Calculated properties

[HSE06 (partly with r2SCAN force constants) + T-matrix and Boltzmann transport] 4H-SiC (P63mc), Ge on C's site, 4H polytype, hexagonal (h) C site, charge +1, 1 unpaired electron, no free-carrier scattering, 1e20 defects/cm³, averaged over directions (remark: the same calculation in r2SCAN missed its lab check on dopants that give free carriers; the defect's scattering is probably a little low; leaves out scattering by the defect's spin or reorientation; rough, as its electronic state depends on the k-points; the force constants are rough): lattice thermal conductivity at 200 K = 219 W/(m K), lattice thermal conductivity at 400 K = 112 W/(m K), lattice thermal conductivity at 600 K = 80.1 W/(m K)
[HSE06 (partly with r2SCAN force constants) + T-matrix and Boltzmann transport] ZnInGaO4 (IGZO) (R3m, no. 160), arsenic on the indium site, ordered structure, charge state +2, phonon-carrier scattering neglected, defect concentration 1×10²⁰ cm⁻³, directionally averaged (remark: the same calculation in r2SCAN missed its lab check on dopants that give free carriers; the defect's scattering is probably a little low; the real, disordered material conducts heat much less well): lattice thermal conductivity at 200 K = 35.4 W/(m K), lattice thermal conductivity at 400 K = 15.8 W/(m K), lattice thermal conductivity at 600 K = 10.2 W/(m K)
[HSE06 (partly with r2SCAN force constants) + T-matrix and Boltzmann transport] AlN (aluminium nitride), magnesium on the aluminum site, q = -1, defect density 1×10²⁰ cm⁻³, without phonon-carrier scattering, orientational average (remark: the same calculation in r2SCAN missed its lab check on dopants that give free carriers; the defect's scattering is probably a little low): lattice thermal conductivity at 200 K = 501 W/(m K), lattice thermal conductivity at 400 K = 189 W/(m K), lattice thermal conductivity at 600 K = 117 W/(m K)
[r2SCAN + T-matrix and Boltzmann transport] BN (F-43m), Zn on B's site, charge +1, 2 unpaired electrons, no free-carrier scattering, 1e20 defects/cm³ (remark: this method missed its lab check on dopants that give free carriers; the defect's scattering is probably a little low; leaves out scattering by the defect's spin or reorientation; rough, as its spin state depends on the k-points; sensitive to a small gap between the defect's levels): lattice thermal conductivity at 200 K = 446 W/(m K), lattice thermal conductivity at 400 K = 274 W/(m K), lattice thermal conductivity at 600 K = 236 W/(m K)
[PBEsol (partly with r2SCAN force constants) + T-matrix and Boltzmann transport] cubic boron monoarsenide, copper on the boron site, net charge -2 per defect, number density 1 x 10^20/cm^3, scattering by free charge carriers excluded (remark: the same calculation in r2SCAN missed its lab check on dopants that give free carriers): lattice thermal conductivity at 200 K = 196 W/(m K), lattice thermal conductivity at 400 K = 122 W/(m K), lattice thermal conductivity at 600 K = 95.6 W/(m K)
[PBEsol (partly with r2SCAN force constants) + T-matrix and Boltzmann transport] sapphire (aluminum(III) oxide), rhodium on the aluminum site, defect charge q = 0, n_def = 1 × 10^20 cm^-3, orientation-averaged (remark: the same calculation in r2SCAN missed its lab check): lattice thermal conductivity at 200 K = 48.8 W/(m K), lattice thermal conductivity at 400 K = 21.5 W/(m K), lattice thermal conductivity at 600 K = 14.4 W/(m K)
[PBEsol (partly with r2SCAN force constants) + T-matrix and Boltzmann transport] GaAs (gallium monoarsenide), nickel interstitial defect, neutral defects at 1e20 cm⁻³ (remark: the same calculation in r2SCAN missed its lab check; rough, as an atom is too loosely held to be harmonic): lattice thermal conductivity at 200 K = 31.7 W/(m K), lattice thermal conductivity at 400 K = 17.2 W/(m K), lattice thermal conductivity at 600 K = 11.8 W/(m K)
[PBEsol (partly with r2SCAN force constants) + T-matrix and Boltzmann transport] ZnO (zinc monoxide), titanium on the zinc site, q = +2, defect density 1×10²⁰ cm⁻³, without phonon-carrier scattering, orientational average (remark: the same calculation in r2SCAN missed its lab check on dopants that give free carriers; the defect's scattering is probably a little low): lattice thermal conductivity at 200 K = 55.6 W/(m K), lattice thermal conductivity at 400 K = 26.2 W/(m K), lattice thermal conductivity at 600 K = 16.5 W/(m K)
[HSE06 (partly with r2SCAN force constants) + T-matrix and Boltzmann transport] zinc-blende InAs (F-43m), C on In's site, charge +1, no free-carrier scattering, 1e20 defects/cm³ (remark: the same calculation in r2SCAN missed its lab check on dopants that give free carriers; the defect's scattering is probably a little low; from a small supercell, whose images affect the defect strongly): lattice thermal conductivity at 200 K = 23.4 W/(m K), lattice thermal conductivity at 400 K = 12.9 W/(m K), lattice thermal conductivity at 600 K = 8.72 W/(m K)
[PBEsol (partly with r2SCAN force constants) + T-matrix and Boltzmann transport] monoclinic gallium sesquioxide, arsenic on the oxygen site, As off-center from the threefold O site adjoining two tetrahedrally coordinated Ga, charge state -1, at 1×10²⁰ defects cm⁻³, direction-averaged, excluding scattering by free carriers (remark: the same calculation in r2SCAN missed its lab check on dopants that give free carriers; the defect's scattering is probably a little low): lattice thermal conductivity at 200 K = 18.6 W/(m K), lattice thermal conductivity at 400 K = 9.82 W/(m K), lattice thermal conductivity at 600 K = 6.81 W/(m K)
[HSE06 (partly with r2SCAN force constants) + T-matrix and Boltzmann transport] Si (elemental silicon), substitutional tellurium atom, net charge +2 per defect, number density 1 x 10^20/cm^3, scattering by free charge carriers excluded (remark: the same calculation in r2SCAN missed its lab check on dopants that give free carriers): lattice thermal conductivity at 200 K = 101 W/(m K), lattice thermal conductivity at 400 K = 58.4 W/(m K), lattice thermal conductivity at 600 K = 42.2 W/(m K)
[r2SCAN + T-matrix and Boltzmann transport] C (Fd-3m), Pd on C's site, charge -1, 3 unpaired electrons, no free-carrier scattering, 1e20 defects/cm³ (remark: this method missed its lab check on dopants that give free carriers; leaves out scattering by the defect's spin or reorientation): lattice thermal conductivity at 200 K = 677 W/(m K), lattice thermal conductivity at 400 K = 464 W/(m K), lattice thermal conductivity at 600 K = 412 W/(m K)